First-principles data

With rev-vdW-DF2, we obtain for Sb substitutional at the S site of freestanding single-layer 2H-MoS₂ a most stable charge state for E_F at midgap of -1 e.

Calculations on free-standing 2H-phase MoSe₂ monolayer with one Se atom replaced by NO with dielectric-dependent range-separated hybrid r2SCAN yield a most stable charge state for E_F at midgap of 0.00 e, a largest stable q (signed) of 1 e and a lower limit of the stable charge-state range of -1 e.

Calculations on a vanadium-for-tungsten substitution paired with an adjacent hydrogen adatom in free-standing 2H-phase monolayer WSe₂ with rev-vdW-DF2 yield a most stable charge state for E_F at midgap of 0.00 e.

Calculations on Ge on B's site beside an adatom of H in free-standing monolayer h-BN with r2SCAN+rVV10 yield a most stable charge state for E_F at midgap of 0.00 e.

Calculations on Ge on Te's site in free-standing monolayer 2H-MoTe2 with r2SCAN+rVV10 yield a most stable charge state for E_F at midgap of 0.00 e.

Calculations on substitutional chlorine on the sulfur sublattice of an unsupported 2H-WS₂ monolayer at 2% tensile biaxial strain with dielectric-dependent range-separated hybrid r2SCAN yield a most stable charge state for E_F at midgap of 1 e, a largest stable q (signed) of 1 e and a lower limit of the stable charge-state range of 0.00 e.